We ran HSE06 on r²SCAN geometries on a Ga atom (bonded to 4 O; 3.29 Å from the defect) at interstitial H (charge +1; as a hydroxyl; nearest metals In at 2.7 Å, In at 2.7 Å, In at 2.9 Å, Ga at 2.9 Å and In at 3.0 Å) in a-InGaO (In:Ga = 1:1) (remark: such values missed their lab check; a learned potential made the glass) and found that its quadrupole coupling C_Q of ⁷¹Ga is -16.4 MHz.

We ran HSE06 on r²SCAN geometries on a Ga atom (bonded to 4 O; 3.96 Å from the defect) at an O vacancy holding one H (charge -1; as H on metal; the missing O was bonded to 2 In and 1 Ga; nearest metals Ga at 1.7 Å, In at 2.6 Å, Ga at 3.2 Å, Zn at 3.3 Å and In at 3.5 Å) in underdense amorphous InGaZnO₄ of density 4.75 g/cm³ (remark: such values missed their lab check; a learned potential made the glass; it may ionize in a larger cell; metals trap two of the electrons, and in HSE06 such forms are almost never as stable as charge +1) and found that its quadrupole coupling C_Q of ⁷¹Ga is 21.2 MHz.

We ran LAK on r²SCAN geometries on a Ga atom (bonded to 4 O; 3.43 Å from the defect) (the lower in coupling of 2 such) at an O vacancy holding one H (charge -1; as H on metal; the missing O was bonded to 4 Ga; nearest metals Ga at 1.2 Å, Ga at 1.5 Å, Ga at 3.2 Å, Ga at 3.4 Å and Ga at 3.4 Å) in non-crystalline Ga₂O₃ (remark: such values missed their lab check; a learned potential made the glass; metals trap two of the electrons, and in HSE06 such forms are almost never as stable as charge +1) and found that its quadrupole coupling C_Q of ⁷¹Ga is -25.6 MHz.

When a Ga atom (bonded to 3 O and 1 H; to 4 O without the defect; 1.42 Å from the defect) at an O vacancy holding one H (charge -1; as H on metal; the missing O was bonded to 1 In, 1 Ga and 1 Zn; nearest metals Ga at 1.4 Å, In at 1.8 Å, Zn at 2.2 Å, In at 3.2 Å and Zn at 3.3 Å) in amorphous mixed oxide of indium, gallium and zinc in the atomic proportions 4:2:3 is calculated with HSE06 on r²SCAN geometries (remark: such values missed their lab check; a learned potential made the glass; it may ionize in a larger cell; metals trap two of the electrons, and in HSE06 such forms are almost never as stable as charge +1), the quadrupole coupling C_Q of ⁷¹Ga is -13.8 MHz.